H/Si(100) at a coverage of 1.7 nm⁻² (substrate initially bare with p(2×2) buckled dimers), recoil ejection of SiH from the surface, whole SiH group kicked along the outward surface normal, 3 Si–Si bonds to the surface, group's Si atom 1.38 Å below the topmost atom, 1.18 nm² cell, 0 K by r²SCAN (remark: Bader's method divides the host's own bonds unreliably) → Bader charge of the kicked Si (before the kick) 0.74 e, mean Bader charge of the Si bonded to it (before the kick) 0.17 e
clean tantalum (110) surface, ordered monolayer of the alcohol C18H38O (R-OH → RO* + ½ H2, R = octadecyl), coverage 5.21 molecules nm⁻², 2 per surface cell by r2SCAN+rVV10 on rev-vdW-DF2 geometries (remark: this kind of calculation missed its lab check; such changes were mostly too negative) → change in work function on coating -2.71 eV
hexagonal lanthanum oxide in P$\bar{3}$m1, No. 164, N$_{\mathrm{O}}$–Si$_{\mathrm{La}}$, charge 0, at a 4-fold site of O, C1 but nearly Cs symmetry, atom: the defect's Si, with 3 O, 1 N and 1 La as neighbours by r²SCAN → single-atom (Einstein) wavenumber (stiffest axis, with all other atoms held) 620 cm-1, single-atom (Einstein) wavenumber (middle axis, with all other atoms held) 592 cm-1, single-atom (Einstein) wavenumber (softest axis, with all other atoms held) 534 cm-1
the reaction Ru(cymene)(tmm)(g) + 14 HCHO(g) → Ru(s) + 7 C2H2(g) + 14 CO(g) + 17 H2(g), cymene: p-cymene, tmm: trimethylenemethane by r2SCAN+rVV10//rev-vdW-DF2 (remark: this method missed its lab check, putting depositions too far uphill) → electronic reaction energy 24.74 eV, reaction free energy with each gas at 1 bar (200 °C) 6.04 eV, reaction free energy with each gas at 1 bar (300 °C) 2.91 eV, reaction free energy with each gas at 1 bar (400 °C) -0.26 eV
scission of surface-bound Ni(CO)$_4$ into surface-bound Ni(CO)$_3$ and CO on the Al/Ni termination of NiAl(110) by RPBE//rev-vdW-DF2 (remark: no saddle was found on the path) → energy of the proposed path's top above the adsorbed reactant 0.00 eV, energy of the proposed path's top relative to the gas-phase reactant -0.39 eV
Ruddlesden-Popper-type Sr$_5$Sn$_4$O$_{13}$, no external stress by GGA-PBEsol (remark: not checked against measurements) → energy relative to 4 perovskite SrSnO3 + 1 rock-salt SrO -142.9 meV per formula unit
monoanion [Ta(C$_2$O$_4$)$_3$(H$_2$O)$_2$]⁻ in water solution, dodecahedral, singlet, ligand bound by 6 carboxyl O; ligand, in any protonation state: oxalate by ωB97M-V/SMD//B3LYP-D4 with no outer waters → intrinsic atomic orbital charge on Ta 2.05 e, mean intrinsic atomic orbital charge per oxalate ligand -1.18 e, mean intrinsic atomic orbital charge per water ligand 0.24 e, intrinsic atomic orbital charge on the most positive H 0.452 e
adsorbed CH$_3$CH$_2$C → adsorbed CH$_3$CHC + adsorbed H on θ-CuAl$_2$(101) with Al/Cu termination by harmonic transition-state theory on rev-vdW-DF2 (remark: this method missed its lab check on barriers) → log10 of the forward rate constant in s⁻¹ (200 °C) 3.6, log10 of the forward rate constant in s⁻¹ (300 °C) 5.2, log10 of the forward rate constant in s⁻¹ (400 °C) 6.3, log10 of the backward rate constant in s⁻¹ (300 °C, per site at unit coverages) 4.2
organosilicate glass (SiCOH) with CH3/Si = 1/3 (Si$_{30}$C$_{10}$O$_{55}$H$_{30}$ model), reaction Si-O + HBr → Si-Br + H-O of one molecule with one Si-O bond, d(Si–O) = 1.63 Å at a single typical bond before the molecule adsorbs, attacked Si: 3 O, 1 C, leaving O: 2 Si, 144° to the bond by r2SCAN+rVV10 (remark: the glass is a bond-switching model) → Bader charge of the attacked Si 3.15 e, Bader charge of the leaving O -1.64 e
the gas-phase protolysis B(CH3)3 + HBr → BBr(CH3)2 + CH4 by CCSD(T)//ωB97X-D3(BJ) → reaction enthalpy at 298 K -90.4 kJ/mol
amorphous In2O3, O atom (bonded to 3 In; 3.67 Å from the defect) at an O vacancy with one H 2.5 Å away (charge -1; as H on metal; the missing O was bonded to 3 In; the metals nearest to the vacant site are In at 1.7 Å, In at 2.0 Å, In at 2.5 Å, In at 3.3 Å and In at 4.0 Å) by r²SCAN (remark: such values missed their lab check; a learned potential made the glass; it may ionize in a larger cell; metals trap two of the electrons, and in HSE06 such forms are almost never as stable as charge +1) → quadrupole coupling C_Q of ¹⁷O 3.63 MHz, field-gradient asymmetry η 0.51
rutile germanium dioxide, point defect N$_{\mathrm{O}}$, q = -1, C2v by PBEsol at r2SCAN's lattice → mean distance from N to 3 Ge neighbours (for the defect's N) 1.817 Å
amorphous oxide with a metal composition of In:Ga:Zn = 3:2:1, O atom (bonded to 2 In and 2 Ga; 3.41 Å from the defect) at interstitial H (charge -1; as H on metal; nearest metals Zn at 1.7 Å, Zn at 1.8 Å, Ga at 3.1 Å, Zn at 3.1 Å and Ga at 3.2 Å) by HSE06 on r2SCAN geometries (remark: such values missed their lab check; a learned potential made the glass; usually not the lowest form at this charge) → quadrupole coupling C_Q of ¹⁷O 3.60 MHz
O vacancy near the interface of HfO2/SiO2 on Si(001) (model 2), depth 4.6 Å into a-HfO$_2$ from the second SiO$_2$–HfO$_2$ interface (interface 3), bonded to 3 Hf by HSE (remark: one site in one model; one charge is only metastable; the glass itself may hold the carrier; not converged with the cell's size; this method missed its lab check) → transition level above valence band of Si (+1/0) 1.33 eV, transition level below conduction band of Si (+1/0) -0.20 eV, transition level above valence band of amorphous HfO2 (+1/0) 4.41 eV, transition level below conduction band of amorphous HfO2 (+1/0) 1.15 eV, transition level above valence band of amorphous SiO2 (+1/0) 4.91 eV, transition level below conduction band of amorphous SiO2 (+1/0) 2.56 eV
solid Mn(C5H5)(C3H4)(CO)2 (C3H4 has SMILES C=C=C), molecular crystal, space group P21/c, Z = 8 in the primitive cell by PBE0-D4//rev-vdW-DF2 (remark: the same calculation in rev-vdW-DF2 missed its lab check on differences between like compounds) → static sublimation energy (no vibrations) 79.8 kJ/mol, sublimation enthalpy at 298 K (estimated as the static energy minus 2RT) 74.9 kJ/mol, D4 dispersion part of the static sublimation energy 82.4 kJ/mol
iridium oxide in P4$_2$/mnm, No. 136, solute Na atoms, chemical potentials bounded by the elemental phases or spontaneous vacancy formation, competing compounds not considered by RPBE on r2SCAN geometries (remark: the same calculation in r2SCAN missed its lab check; this route is in doubt) → equilibrium activation energy of diffusion by Ir vacancies, from its most stable site (Ir-rich) 5.70 eV, equilibrium activation energy of diffusion by Ir vacancies, from its most stable site (O-rich) 3.88 eV